Simulation summary

| compound | symmetry | system | functional | remark | highest Γ-point phonon frequency [cm^-1] |
|---|---|---|---|---|---|
| As₄S₅ (tetraarsenic pentasulfide) | P2₁/m, #11 | at a pressure of 4 GPa | rVV10 | without LO-TO splitting | 364 |
| O₁₂SbY₆ | R-3, #148 | - | DFT-PBEsol | without LO-TO splitting | 664 |
| BaMg2N2 | P-3m1 | - | DFT-PBEsol | without LO-TO splitting | 475 |
| YMgRh2Ge2 | P-3m1 | - | DFT-HSE06 | without LO-TO splitting | 337 |
| HNaPd₂ | Fd-3m, #227 | - | DFT-PBEsol | without LO-TO splitting | 1354 |
| ZnAl₂Se₄ (zinc aluminum selenide) | I-42m, #121 | +2% biaxial (110) strain at constant perpendicular cell length | DFT-r2SCAN | without LO-TO splitting | 399 |
| Al₃VZr₂ | R-3m, #166 | uniaxially strained by -2.4% along [0001] | DFT-PBEsol | without LO-TO splitting | 467 |
| GaLaSe₂ | R-3m, #166 | - | PET-OMat-S (machine-learned potential) | without LO-TO splitting | 151 |